With r2SCAN meta-GGA, we obtain for ZrPdAl in Imma an ω<sub>max</sub>(Γ) of the simulation cell of 436.6 cm-1.
Calculations on TaNb<sub>3</sub>V<sub>4</sub>Al<sub>4</sub> intermetallic in Pmm2, no. 25 (+1% biaxial strain in the (001) plane) with PET-MAD-S 1.6 (machine-learned potential) (remark: without LO-TO splitting) yield an ω<sub>max</sub>(Γ) of 510 cm-1.
Calculations on MnFeAuC in P2/m with HSE06 hybrid DFT (remark: doubtful) yield an ω<sub>max</sub>(Γ) of the simulation cell of 551.3 cm-1.
Calculations on CaMg6Y in P4/mmm with HSE06 hybrid DFT yield a volume of 26.5 Å3/atom.
Calculations on silver manganese gallium telluride (AgMn<sub>2</sub>GaTe<sub>4</sub>) in I-42m, no. 121 (on the lattice of AgZn2GaTe4) with MACE-MPA-0 (machine-learned potential) yield a lowest q = 0 optical phonon frequency ν<sub>opt</sub> (minus sign if imaginary) of 35.19 cm-1.
With SCAN, we obtain for Pt2CuGa2 in P-3m1 (remark: doubtful: it includes the strain energy of another functional's geometry) a heat of formation of -0.57 eV atom⁻¹.
Calculations on ordered Ga<sub>0.4</sub>Al<sub>0.6</sub>Sb in R3m, no. 160 with HSE06 hybrid DFT yield a calculated smallest valence-to-conduction band gap at the same k-point of 1.267 eV.
Calculations on Zn<sub>2</sub>Pt<sub>2</sub>IrNiTa<sub>2</sub> in C222, no. 21 (+1.6% biaxial strain in the (001) plane) with CHGNet 0.3.0 (machine-learned potential) yield a lowest q = 0 optical phonon frequency ν<sub>opt</sub> (minus sign if imaginary) of -41.18 cm-1.
With mTASK, we obtain for CsSbS<sub>2</sub> in R3m, no. 160 an electron effective mass of 0.30 m_e.
With HSE06+D3, we obtain for N in C222<sub>1</sub>, no. 20 (at 1 GPa) (remark: doubtful: two programs disagree under rVV10) a volume of 18.2 Å3/atom.
Calculations on Lu<sub>2</sub>MgGeO<sub>6</sub> in R-3, no. 148 with HSE06 hybrid DFT yield a calculated bandgap of 6.32 eV.
Calculations on gallium sulfide (Ga<sub>2</sub>S<sub>3</sub>) in Imm2, no. 44 with DFT (PBEsol) (remark: doubtful: two programs disagree under PBEsol) yield an isotropic average of the lattice thermal conductivity tensor at 300 K of 10.81 W/m·K and a mean phonon thermal conductivity κ<sub>ph</sub> at 300 K, excluding phonon-isotope scattering of 11.01 W/m·K.
Calculations on calcium copper phosphide (CaCu<sub>4</sub>P<sub>2</sub>) in R-3m, no. 166 (+0.5% biaxial strain in the (0001) plane) with r²SCAN+D3(BJ)-ATM yield a volume of 14.6 Å3/atom.
With PET-OMat-S (machine-learned potential), we obtain for Ti<sub>2</sub>Cu<sub>5</sub>Pd intermetallic in I4/mmm, no. 139 an ω<sub>max</sub>(Γ) of the simulation cell of 227.4 cm-1.
Calculations on rubidium zinc phosphide (RbZnP) in P4/nmm, no. 129 with DFT (PBEsol) yield a heat of formation of -0.39 eV atom⁻¹.
With PET-MAD-S 1.6 (machine-learned potential), we obtain for tungsten zinc oxide (W<sub>2</sub>ZnO<sub>4</sub>) in Fd-3m, no. 227 a volume of 11.1 Å3/atom.